| crystal | case | functional | remark | Fermi contact term for ⁶⁹Ga [MHz] | Ga-69 dipolar hyperfine constant A$_{dip}$ (A∥ = A$_{iso}$ + 2A_dip) [MHz] |
|---|---|---|---|---|---|
| wurtzite gallium(III) nitride | defect pair of a N-site vacancy and a Ga-site vacancy, charge +2, spin 1, about Cs symmetry, nucleus: Ga with 4 N at 1.87 to 1.97 Å, 4.67 Å from the atom with the most spin | r2SCAN on HSE06 geometries | the isotropic part lacks core polarization; in a test radical the isotropic part was over 25% off the all-electron value | -18.2 | 1.14 |